Calculated properties

the SnCo3B(1 1 1) surface in Pm-3m (outermost layer B, subsurface Co3Sn and, on the other side, outermost layer Co3Sn, subsurface B) was studied in r²SCAN, where its mean surface energy equals 1.88 J/m² and its mean tensile surface stress averaged over directions equals 2.6 N/m.
Within r²SCAN, the Zr6SiSb2(0001) surface in P-62m (outermost layer Zr3Sb2, subsurface Zr3Si and, on the other side, outermost layer Zr3Si, subsurface Zr3Sb2) is found to have a mean surface energy of 1.87 J/m² and a mean tensile surface stress averaged over directions of 1.1 N/m.
Within r²SCAN, the E-phase Al18Cr2Mg3(1 0 0) surface (outermost layer MgAl4, subsurface 2 Al and, on the other side, outermost layer 2 Al, subsurface 4 Al) is found to have a mean surface energy of 1.19 J/m² and a mean tensile surface stress averaged over directions of 1.3 N/m.
the Al7Ba2Si(0 0 1) surface in P-4m2 (outermost layer Al, subsurface AlSi and, on the other side, outermost layer Ba, subsurface Al and 2 Al) was studied in r²SCAN, where its mean surface energy equals 1.05 J/m² and its mean tensile surface stress averaged over directions equals 0.8 N/m.
Within r²SCAN, the Al2GaIr2NiZr3(1 3 1) surface in Amm2 (outermost layer NiAl, subsurface Zr and, on the other side, outermost layer 2 Ir, subsurface 2 Zr) is found to have a mean surface energy of 1.84 J/m² and a mean tensile surface stress averaged over directions of 1.8 N/m.
Within r²SCAN, the Pt2Pd2SeS3(0 0 1) surface in P-4m2 (outermost layer Pd, subsurface S and, on the other side, outermost layer Se, subsurface Pd) is found to have a mean surface energy of 0.99 J/m² and a mean tensile surface stress averaged over directions of 0.5 N/m.
Within r²SCAN, the CuNiY2(1 0 0) surface in Amm2 (outermost layer YNi, subsurface YCu and, on the other side, outermost layer YCu, subsurface YNi) is found to have a mean surface energy of 1.31 J/m² and a mean tensile surface stress averaged over directions of 0.7 N/m.
the Ta9Co2S6(11-20) surface in P-62m (outermost layer S (out of Ta2S), subsurface 2 Ta and Ta and, on the other side, outermost layer 2 S, subsurface 2 Ta (out of Ta2S) and S) was studied in r²SCAN, where its mean surface energy equals 1.38 J/m² and its mean tensile surface stress averaged over directions equals -0.7 N/m.
The (101) surface of Cu2BeSiS4 in I-42m (ending in half a plane of Be over S) was studied in r²SCAN, where its mean surface energy equals 0.58 J/m² and its mean tensile surface stress averaged over directions equals -0.6 N/m.
Within r²SCAN, the AuMg4Sr(1 0 0) surface in Pmma (outermost layer half a plane of Mg, subsurface Mg and Mg and, on the other side, outermost layer half a plane of Mg, subsurface SrMgAu) is found to have a mean surface energy of 0.83 J/m² and a mean tensile surface stress averaged over directions of 0.3 N/m.
Within r²SCAN, the Pd5MgTe(1 0 0) surface in P4/mmm (outermost layer MgPd2, subsurface Pd3Te and, on the other side, outermost layer Pd3Te, subsurface MgPd2) is found to have a mean surface energy of 1.28 J/m² and a mean tensile surface stress averaged over directions of 1.1 N/m.
Within r²SCAN, the (001) surface of TbIr2Si2 in I4/mmm (ending in Tb over Si and, on the other side, ending in Si over 2 Ir) is found to have a mean surface energy of 1.70 J/m² and a mean tensile surface stress averaged over directions of 0.3 N/m.
Within r²SCAN, the Al2Ni6Tm3(1 1 0) surface in Im-3m (outermost layer 2 Tm, subsurface 5 Ni and, on the other side, outermost layer Tm2Ni2Al2, subsurface 2 Tm) is found to have a mean surface energy of 1.65 J/m² and a mean tensile surface stress averaged over directions of 1.3 N/m.
the Ni4Ti3(10-11) surface in R-3 (outermost layer Ti, subsurface Ni) was studied in r²SCAN, where its mean surface energy equals 2.36 J/m² and its mean tensile surface stress averaged over directions equals 1.8 N/m.
Within r²SCAN, the Al8Mn4Zr(1 0 1) surface in I4/mmm (outermost layer half a plane of Al, subsurface Al and Mn2Al2 and, on the other side, outermost layer half a plane of Al, subsurface ZrMn2Al2) is found to have a mean surface energy of 1.71 J/m² and a mean tensile surface stress averaged over directions of 0.2 N/m.
Within r²SCAN, the (101) surface of Zr2Cu2Si2AsP in P4mm (ending in As over CuSi and, on the other side, ending in P over CuSi) is found to have a mean surface energy of 1.70 J/m² and a mean tensile surface stress averaged over directions of 1.6 N/m.
the Zn10LaSr(0 1 0) surface in Pmmm (outermost layer half a plane of Zn, subsurface LaZn3 and, on the other side, outermost layer half a plane of Zn, subsurface SrZn3) was studied in r²SCAN, where its mean surface energy equals 1.11 J/m² and its mean tensile surface stress averaged over directions equals 0.5 N/m.
Within r2SCAN+rVV10, the (10-10) surface of Cd2SeS in P3m1 (ending in CdSe over CdS and, on the other side, ending in CdS over CdSe) is found to have a mean surface energy of 0.47 J/m², a filled surface states above valence top of 0.13 eV and a mean tensile surface stress averaged over directions of 0.1 N/m.
the Fe4Sr4O11(0 2 1) surface in Cmmm (outermost layer O, subsurface Fe4O5 and, on the other side, outermost layer Sr4O4, subsurface O) was studied in r2SCAN+U, where its mean surface energy equals 1.17 J/m² and its mean tensile surface stress averaged over directions equals 1.8 N/m.
Within r²SCAN, the KVO2(SO4)·3H2O(0 1 0) surface in P2_1 (outermost layer half a plane of H, subsurface OH, K, O, O, H, O, O, VS, O, O, O2H2, 2 H and OH and, on the other side, outermost layer half a plane of H, subsurface O2H2, O, O, VS, O, O, H, O, O, K, OH, 2 H and O2H2) is found to have a mean surface energy of 0.35 J/m² and a mean tensile surface stress averaged over directions of -0.1 N/m.
the lanthanum chromium triantimonide(1 1 0) surface in Pbcm (outermost layer Sb, subsurface Sb and La and, on the other side, outermost layer La, subsurface Sb, 2 Sb, Sb and La) was studied in r2SCAN+rVV10, where its mean surface energy equals 0.87 J/m² and its mean tensile surface stress averaged over directions equals 0.9 N/m.
Within r²SCAN, the Ni4ErB(0001) surface in P6/mmm (outermost layer ErNi2, subsurface 3 Ni and, on the other side, outermost layer 3 Ni, subsurface ErB2) is found to have a mean surface energy of 2.10 J/m² and a mean tensile surface stress averaged over directions of 1.4 N/m.
Within r²SCAN, the (100) surface of MnCoGa2 in P4/mmm (ending in Co (out of MnCo) over 2 Ga and, on the other side, ending in Mn (out of MnCo) over 2 Ga) is found to have a mean surface energy of 1.71 J/m² and a mean tensile surface stress averaged over directions of 0.8 N/m.
Within r²SCAN, the MAX-phase niobium gallium carbide(10-10) surface (outermost layer 2 C, subsurface Nb2Ga and, on the other side, outermost layer Nb2Ga, subsurface Nb2Ga) is found to have a mean surface energy of 2.68 J/m² and a mean tensile surface stress averaged over directions of 0.9 N/m.